Computed values

r²SCAN+U and HSE06 run on MgV₃O₆ (P1) finished: k²_max (thickness-shear mode) = 17.5 %, largest thin-film piezoelectric coefficient e31,f = 1.39 C m⁻², max. energy harvesting FoM = 16.5 GPa
r²SCAN and HSE06 run on BaAgPdF₆ (P1) finished: k²_max (thickness-shear mode) = 2.5 %, largest thin-film piezoelectric coefficient e31,f = 0.42 C m⁻², max. energy harvesting FoM = 1.7 GPa
r2SCAN run on Ag3Ge5P6 (I-43m) finished: k²_max (thickness-shear mode) = 0.2 %, largest thin-film piezoelectric coefficient e31,f = 0.12 C m⁻², max. energy harvesting FoM = 0.1 GPa
r2SCAN run on LaTiSbO6 (P312) finished: k²_max (thickness-shear mode) = 0.3 %, largest thin-film piezoelectric coefficient e31,f = 0.42 C m⁻², max. energy harvesting FoM = 0.88 GPa
r2SCAN run on BaAl₂GeS₆ (P1) finished: k²_max (thickness-shear mode) = 7.8 %, largest thin-film piezoelectric coefficient e31,f = 0.48 C m⁻², max. energy harvesting FoM = 1.9 GPa
r²SCAN+rVV10 and r²SCAN run on ordered Mg₀.₅Hg₀.₅Se (Pmn2₁) finished: k²_max (thickness-shear mode) = 4.4 %, largest thin-film piezoelectric coefficient e31,f = 0.43 C m⁻², max. energy harvesting FoM = 1.6 GPa
PBEsol+U run on rhombohedral BiFeO₃ (R3c) finished: k²_max (thickness-shear mode) = 31.6 %, largest thin-film piezoelectric coefficient e31,f = 3.61 C m⁻², max. energy harvesting FoM = 20.9 GPa
r²SCAN+rVV10 and r²SCAN run on chalcopyrite LiInSe₂ finished: k²_max (thickness-shear mode) = 1.7 %, largest thin-film piezoelectric coefficient e31,f = 0.18 C m⁻², max. energy harvesting FoM = 0.4 GPa
r²SCAN+rVV10 and r²SCAN run on Au₂GeS₃ (Cmc2₁) finished: k²_max (thickness-shear mode) = 0.3 %, largest thin-film piezoelectric coefficient e31,f = 0.11 C m⁻², max. energy harvesting FoM = 0.16 GPa
r²SCAN+rVV10 and r²SCAN run on P₂TeSe₆ (R3) finished: k²_max (thickness-shear mode) = 10.1 %, largest thin-film piezoelectric coefficient e31,f = 0.85 C m⁻², max. energy harvesting FoM = 2.7 GPa
r²SCAN+rVV10 and r²SCAN run on ordered Cd₀.₇₅Zn₀.₂₅Se (P4̄3m) finished: k²_max (thickness-shear mode) = 1.6 %, largest thin-film piezoelectric coefficient e31,f = 0.21 C m⁻², max. energy harvesting FoM = 0.5 GPa
r2SCAN run on AgPN2 (I-42d) finished: k²_max (thickness-shear mode) = 0.5 %, largest thin-film piezoelectric coefficient e31,f = 0.24 C m⁻², max. energy harvesting FoM = 0.58 GPa